DFT results

Q: What does mBEEF give for a (010)-oriented GeHfO8Sn2 surface (No. 71) (slab thickness = 10.0 Å)?
A: The electron affinity (EA) is 5.9 eV.

Task: estimate the GGA-PBEsol result for the (100) surface of Hg2ZnS3 (mercury zinc sulfide) (No. 36) (slab thickness = 6.0 Å).
Answer: electron affinity (EA) 4.3 eV

Task: estimate the r²SCAN result for a (0001) thin film of AcAt3 (approximately 12 Å thick, with Br on the outermost At sites).
Answer: electron affinity (EA) 2.8 eV

Task: estimate the PBEsol+U result for neutral Vac_O (next to 1 Cr and 2 Pd) in a sheet of CrPd2O6 (chromium palladium oxide) (periodic cell with 27 atoms) (remark: doubtful: the run may have ended in a false, metastable or unconverged electronic or spin state).
Answer: electron affinity (EA) 7.2 eV

Task: estimate the HSE06 result for a (11-20)-oriented ordered In0.6Al0.4P0.6Sb0.4 surface (No. 160) (slab thickness = 8.4 Å).
Answer: electron affinity (EA) 3.8 eV

Q: What does HSE06 give for the (11-20) surface of CsRbO (cesium rubidium oxide) (No. 160) (slab thickness = 10.3 Å)?
A: The electron affinity (EA) is 1.2 eV.

Task: estimate the HSEsol result for the (10-10) surface of CsNiI3 (cesium nickel iodide) (No. 194) (slab thickness = 6.8 Å) (remark: not the ground state).
Answer: electron affinity (EA) 3.1 eV

Task: estimate the sX-LDA result for the (100) surface of BaCu2HfSe4 (barium copper hafnium selenide) (No. 23) (slab thickness = 12.6 Å).
Answer: electron affinity (EA) 4.0 eV